## Sn_4 on Si(100)-(2×1) fully terminated by H at one H per dimer atom, lowest form found, unreacted with the surface
r2SCAN+rVV10 results
remark: this method missed its lab check; the intact adatom is only metastable; rests on an intact structure that is metastable against reacting with the surface
binding energy per atom relative to isolated adatoms (positive = bound): 1.40 eV
E_detach (one atom to an isolated adatom): 2.30 eV

## Fe_6/AlN(101̄0) (clean surface), lowest form found, unreacted with the surface
HSE06+D3(BJ)//r2SCAN+rVV10 results
remark: the same calculation in r2SCAN+rVV10 missed its lab check; a larger cell may hold a lower, longer shape; the flat form isn't level
binding energy per atom relative to isolated adatoms (positive = bound): 0.34 eV
Eb = (E_slab + n E_atom − E_cluster/slab)/n: 2.79 eV
splitting energy into 4-atom + 2-atom adsorbed clusters: 0.99 eV

## 2-atom aluminum nucleus on the surface of monolayer MoSe₂, lowest form found, unreacted with the surface
HSE06+D3(BJ)//r2SCAN+rVV10 results
remark: the same calculation in r2SCAN+rVV10 missed its lab check
binding energy per atom relative to isolated adatoms (positive = bound): 0.03 eV
E_detach (one atom to an isolated adatom): 0.06 eV
Eb = (E_slab + n E_atom − E_cluster/slab)/n: 1.69 eV

## Sn_4 adsorbed on TMS-functionalized α-cristobalite SiO₂(101) (2.4 O-TMS and 2.4 OH groups per nm²), lowest form found, unreacted with the surface
HSE06+D3(BJ)//r2SCAN+rVV10 results
remark: the same calculation in r2SCAN+rVV10 missed its lab check; an atom lies within the surface; may include a change of the surface itself; includes the cost of raising sunken adatoms to the surface
binding energy per atom relative to isolated adatoms (positive = bound): 1.66 eV